Computed values

Within r²SCAN, NiPt₈Ru₂ in C2/m is found to have a net magnetic moment μ of 0.34 Bohr magnetons per atom.
Within r2SCAN+rVV10, Au₅Sb₃Sr₂ in Ibam is found to have a plasma frequency of 2.88 eV, an RMS Fermi velocity of 4.91 ×10⁵ m/s, a ρ_0 × λ of 31.5 ×10⁻¹⁶ Ω m², a plasma frequency along the direction where it is lowest of 2.74 eV, a maximum Drude plasma frequency of 3.05 eV and an electrical resistivity times electron mean free path (ρ·λ) for transport along the best axis of 28.7 ×10⁻¹⁶ Ω m².
C5H4ClNO in Fdd2 was studied in r2SCAN+rVV10, where its hole effective mass along the c axis equals 10 m0, its m_h* (∥ b) equals 32 m0 and its m_h* along a equals 37 m0.
Within r²SCAN, CaO₃Pd in Pnma is found to have an electron effective mass along c of 1.3 m0, an electron effective mass along a of 1.6 m0 and an electron effective mass along [010] of 9.9 m0.
Ba2MgZn4Si3 in P-4m2 was studied in r²SCAN, where its stiffness matrix element C11 equals 105 GPa, its stiffness matrix element C12 equals 32.7 GPa, its stiffness matrix element C13 equals 38.8 GPa, its stiffness matrix element C33 equals 95.5 GPa, its stiffness matrix element C44 equals 48.3 GPa and its stiffness matrix element C66 equals 44.4 GPa.
Within r2SCAN+rVV10, AsP₂Te₃Y₆ in C2/m is found to have a theoretical band gap of 0.00 eV.
Within r²SCAN, AlPtY in Pnma is found to have an Y 4d partial density of states at the Fermi level per eV per Y atom of 0.59, a Pt 5d partial density of states at the Fermi level per eV per Pt atom of 0.15 and an Al 3p partial density of states at the Fermi level per eV per Al atom of 0.44.
Within r2SCAN+rVV10, CuC₃N₇H₄ in P1̄ is found to have a bulk elastic modulus of 19 GPa.
Within r2SCAN+rVV10, CsDySe₃Zn in Cmcm (remark: 4f levels left out) is found to have a hull distance of 0.0 meV/atom and a crystallographic density D_x of 5.61 g/cc. As measured, it has a density of 5.59 g/cm³ (orthorhombic, 153 K, X-ray density).
HfSbZr in Pnma was studied in r²SCAN, where its enthalpy of formation equals -0.65 eV atom⁻¹.
AuIr₄Sc₅ in P4/mmm was studied in r²SCAN, where its plasma frequency equals 4.36 eV, its RMS Fermi velocity equals 6.86 ×10⁵ m/s, its ρ_0 × λ equals 18.9 ×10⁻¹⁶ Ω m², its plasma frequency along the direction where it is lowest equals 4.17 eV, its maximum Drude plasma frequency equals 4.73 eV and its electrical resistivity times electron mean free path (ρ·λ) for transport along the best axis equals 15.3 ×10⁻¹⁶ Ω m².
O₆ScSr₂Ta in Fm3̄m was studied in r²SCAN, where its G equals 104 GPa, its Young's modulus of elasticity equals 259 GPa, its transverse contraction ratio equals 0.24, its crystallographic density D_x equals 6.23 g/cc, its K equals 169 GPa and its elastic anisotropy index Aᵁ equals 0.14.